Simulation summary

At the r2SCAN + harmonic transition-state theory level, F_{i} migration in IrSi [Pnma] (at rest F takes a site of Si and pushes that atom out, in the fastest direction, along [010]) (remark: not checked against measurements; the barrier along one axis is at rougher settings; one hop wasn't confirmed by a DFT saddle, so a barrier may be higher; most of the impurity would be trapped at vacancies, so a measured diffusivity would be lower) shows a log10 diffusivity (m²/s, T = 100 °C) of -14.1, a log10 diffusivity (m²/s, T = 400 °C) of -11.1, a log10 diffusivity (m²/s, T = 800 °C) of -9.7, an Arrhenius activation energy E_a of diffusion at 400 °C of 0.49 eV and a log10 of the diffusion pre-exponential factor D_0 (m²/s) at 400 °C of -7.5.
At the PBEsol + harmonic transition-state theory on rescaled r2SCAN geometries and vibrations level, N_{i} migration in TiSi2 [Cmcm] (in the slowest direction, along [010]) (remark: not checked against measurements; an unconverged hop may be higher) shows a log10 diffusivity (m²/s, T = 100 °C) of -25.7, a log10 diffusivity (m²/s, T = 400 °C) of -16.8, a log10 diffusivity (m²/s, T = 800 °C) of -12.7, an Arrhenius activation energy E_a of diffusion at 400 °C of 1.48 eV and a log10 of the diffusion pre-exponential factor D_0 (m²/s) at 400 °C of -5.7.
According to RPBE + harmonic transition-state theory on rescaled r2SCAN geometries and vibrations, B_{i} migration in Ta4N5 [I4/m] (in the slowest direction, within the (001) plane) (remark: not checked against measurements; the barrier for three-dimensional diffusion is at rougher settings; one hop wasn't confirmed by a DFT saddle, so a barrier may be higher; a lower path may have been missed; most of the impurity would be trapped at vacancies, so a measured diffusivity would be lower) has a log10 diffusivity (m²/s, T = 100 °C) of -48.8, a log10 diffusivity (m²/s, T = 400 °C) of -29.8, a log10 diffusivity (m²/s, T = 800 °C) of -21.0, an Arrhenius activation energy E_a of diffusion at 400 °C of 3.15 eV and a log10 of the diffusion pre-exponential factor D_0 (m²/s) at 400 °C of -6.2.
At the PBEsol + harmonic transition-state theory on rescaled r2SCAN geometries and vibrations level, P_{i} migration in W [Pm-3n] (remark: not checked against measurements; most of the impurity would be trapped at vacancies, so a measured diffusivity would be lower) shows a log10 diffusivity (m²/s, T = 100 °C) of -12.7, a log10 diffusivity (m²/s, T = 400 °C) of -9.7, a log10 diffusivity (m²/s, T = 800 °C) of -8.4, an Arrhenius activation energy E_a of diffusion at 400 °C of 0.49 eV and a log10 of the diffusion pre-exponential factor D_0 (m²/s) at 400 °C of -6.1.
At the r2SCAN + harmonic transition-state theory level, B_{i} migration in TaN [P-62m] (at rest B takes a site of N and pushes that atom out, in the fastest direction, along [001]) (remark: not checked against measurements; one saddle of the network is mostly a move of host atoms, with an assumed prefactor; most of the impurity would be trapped at vacancies, so a measured diffusivity would be lower) shows a log10 diffusivity (m²/s, T = 100 °C) of -49.6, a log10 diffusivity (m²/s, T = 400 °C) of -30.3, a log10 diffusivity (m²/s, T = 800 °C) of -21.3, an Arrhenius activation energy E_a of diffusion at 400 °C of 3.21 eV and a log10 of the diffusion pre-exponential factor D_0 (m²/s) at 400 °C of -6.2.
According to RPBE + harmonic transition-state theory on rescaled r2SCAN geometries and vibrations, B_{i} migration in Ta2N [P-31m] (at rest B takes a site of N and pushes that atom out, in the fastest direction, within the (001) plane) (remark: not checked against measurements; the lowest interstitial has a host atom off its site, which may take a high barrier to reach; in the undisturbed crystal it would dissolve less, bind to vacancies more strongly and perhaps move faster; reaching this path from the most stable site may cost more) has a log10 diffusivity (m²/s, T = 100 °C) of -45.1, a log10 diffusivity (m²/s, T = 400 °C) of -28.0, a log10 diffusivity (m²/s, T = 800 °C) of -20.1, an Arrhenius activation energy E_a of diffusion at 400 °C of 2.84 eV and a log10 of the diffusion pre-exponential factor D_0 (m²/s) at 400 °C of -6.8.
According to r2SCAN + harmonic transition-state theory, P migration by the interstitial mechanism in WSi2 [I4/mmm] (on the way P takes a site of Si and pushes that atom out, in the fastest direction, along [001]) (remark: not checked against measurements; most of the impurity would be trapped at vacancies, so a measured diffusivity would be lower; reaching this path from the most stable site may cost more) has a log10 diffusivity (m²/s, T = 100 °C) of -22.3, a log10 diffusivity (m²/s, T = 400 °C) of -15.1, a log10 diffusivity (m²/s, T = 800 °C) of -11.6, an Arrhenius activation energy E_a of diffusion at 400 °C of 1.21 eV and a log10 of the diffusion pre-exponential factor D_0 (m²/s) at 400 °C of -6.0.
At the r2SCAN+rVV10 + harmonic transition-state theory on rescaled r2SCAN geometries and vibrations level, Ar_{i} migration in IrO2 [P42/mnm] (in the slowest direction, within the (001) plane) (remark: not checked against measurements; the small cell strains the saddle, raising its energy; most of the impurity would be trapped at vacancies, so a measured diffusivity would be lower) shows a log10 diffusivity (m²/s, T = 100 °C) of -44.6, a log10 diffusivity (m²/s, T = 400 °C) of -27.5, a log10 diffusivity (m²/s, T = 800 °C) of -19.6, an Arrhenius activation energy E_a of diffusion at 400 °C of 2.85 eV and a log10 of the diffusion pre-exponential factor D_0 (m²/s) at 400 °C of -6.2.
According to PBEsol + harmonic transition-state theory on rescaled r2SCAN geometries and vibrations, Cl_{i} migration in VN [P-6m2] (at rest Cl takes a site of N and pushes that atom out, in the fastest direction, along [001]) (remark: not checked against measurements; the lowest interstitial has a host atom off its site, which may take a high barrier to reach; in the undisturbed crystal it would dissolve less, bind to vacancies much more strongly and perhaps move faster; the small cell strains the interstitial, raising its energy; the small cell strains the saddle, raising its energy; one saddle of the network is mostly a move of host atoms, with an assumed prefactor; a lower path may have been missed; most of the impurity would be trapped at vacancies, so a measured diffusivity would be lower) has a log10 diffusivity (m²/s, T = 100 °C) of -74.2, a log10 diffusivity (m²/s, T = 400 °C) of -44.0, a log10 diffusivity (m²/s, T = 800 °C) of -30.0, an Arrhenius activation energy E_a of diffusion at 400 °C of 5.03 eV and a log10 of the diffusion pre-exponential factor D_0 (m²/s) at 400 °C of -6.4.